When rhombohedral ordered In₀.₂₅Ga₀.₇₅P (No. 160) (ε_[1-100] = -1.2%, uniaxial) is calculated with PBE, the average strain perpendicular to the loading direction is 0.270 %.
We ran PBEsol on anatase (titanium dioxide) (ε_[001] = +1.2%, uniaxial) and found that its average strain perpendicular to the loading direction is -0.352 %.
When rhombohedral ordered Mg₀.₅Zn₀.₅O (No. 166) (ε_[0001] = +3%, uniaxial) is calculated with PBE, the average strain perpendicular to the loading direction is -0.608 %.
We ran PBEsol on trigonal scandium indium aluminum nitride ScIn₃Al₂N₆ (No. 156) (ε_[0001] = +4.5%, uniaxial) and found that its average strain perpendicular to the loading direction is -1.159 %.
When MoVS4 (P-3m1) (-0.5% uniaxial strain along [1-100]) is calculated with PBE+D3(BJ), the average strain perpendicular to the loading direction is 0.096 %.
When rhombohedral Sb₂Se₂Te (No. 166) (ε_[1-100] = -1%, uniaxial) is calculated with PBE+D3(BJ), the average strain perpendicular to the loading direction is 0.337 %.
When rhombohedral CNTaW (No. 160) (ε_[0001] = -3%, uniaxial) is calculated with PBEsol, the average strain perpendicular to the loading direction is 0.882 %.
When orthorhombic titanium vanadium oxide TiVO₄ (No. 30) (ε_[001] = -3%, uniaxial) is calculated with r2SCAN (remark: doubtful: the run may have ended in a false, metastable or unconverged electronic or spin state), the average strain perpendicular to the loading direction is 1.183 %.
When rhombohedral ZnSiO₃ (zinc metasilicate) (No. 155) (ε_[11-20] = +4.5%, uniaxial) is calculated with PBEsol, the average strain perpendicular to the loading direction is -1.374 %.
When tetragonal lead titanate (ε_[001] = -2.25%, uniaxial) is calculated with PBE, the average strain perpendicular to the loading direction is 0.428 %.
We ran PBEsol on Hg4Zn4S3Te5 (P3m1) (+3.6% uniaxial strain along [1-100]) and found that its average strain perpendicular to the loading direction is -1.162 %.
When Sn4GeSe10 (P-3m1) (-1.2% uniaxial strain along [1-100]) is calculated with PBE+D3(BJ), the average strain perpendicular to the loading direction is 0.398 %.
When NiAs-type PtSn (ε_[0001] = -1%, uniaxial) is calculated with r2SCAN, the average strain perpendicular to the loading direction is 0.281 %.
When covellite copper(II) sulfide (No. 194) (ε_[0001] = +1.2%, uniaxial) is calculated with PBE, the average strain perpendicular to the loading direction is -0.140 %.
When trigonal CNTiW (No. 156) (ε_[0001] = -1%, uniaxial) is calculated with PBEsol, the average strain perpendicular to the loading direction is 0.131 %.
When tetragonal FeCoPtNi₅ intermetallic (No. 123) (ε_[110] = -2.4%, uniaxial) is calculated with PBE, the average strain perpendicular to the loading direction is 0.676 %.
When trigonal CHfMo₂N₃Ti (No. 156) (ε_[1-100] = +3.6%, uniaxial) is calculated with PBE, the average strain perpendicular to the loading direction is -0.911 %.
When tetragonal barium copper gallium phosphide BaCuGaP₂ (No. 119) (ε_[100] = -0.5%, uniaxial) is calculated with PBEsol (remark: doubtful), the average strain perpendicular to the loading direction is 0.077 %.
We ran PBEsol on tetragonal TiRu₂Al intermetallic (No. 123) (ε_[001] = +1%, uniaxial) and found that its average strain perpendicular to the loading direction is -0.264 %.
We ran r2SCAN on tetragonal cerium cadmium copper oxide CeCdCuO₄ (No. 107) (ε_[110] = +1%, uniaxial) and found that its average strain perpendicular to the loading direction is -0.268 %.
We ran PBE on Hf3V2N5 (R-3m) (+1% uniaxial strain along [0001]) and found that its average strain perpendicular to the loading direction is -0.355 %.
When rhombohedral ordered Sn₀.₂Si₀.₈C (No. 160) (ε_[0001] = +1.6%, uniaxial) is calculated with PBE, the average strain perpendicular to the loading direction is -0.158 %.
When cristobalite-type boron arsenate (No. 82) (ε_[110] = +3%, uniaxial) is calculated with PBE, the average strain perpendicular to the loading direction is -0.560 %.
When siderite (FeCO3) (R-3c) (+3% uniaxial strain along [1-100]) is calculated with r2SCAN, the average strain perpendicular to the loading direction is -0.762 %.